DFT results

With transition-state theory on HSE06-D3(BJ)//r2SCAN+rVV10, we obtain for the reaction Ru(tmm)(CO)3 → Ru(tmm)(CO)2* + CO (Ru(tmm)(CO)3 = tricarbonyl(trimethylenemethane)ruthenium) at a full inhibitor layer of trimethoxy(phenyl)silane (bound by SiPh(OMe)3 + H* → SiC8H11O2* + CH4O; 2.1 per nm²), less one molecule per cell, on amorphous SiO2 film surface with an areal OH density of 4.1/nm² (1.45 nm² surface unit cell, gas-phase pressure of 10 Pa) (remark: not checked against measurements; an unconfirmed saddle; one patch of a glass that a learned potential made; the reference layer relaxed to a lower form; the slab has a lower form; with estimated vibrations) a log10[k(250 °C)/s⁻¹] for the adsorbed precursor state reacting of -4.9.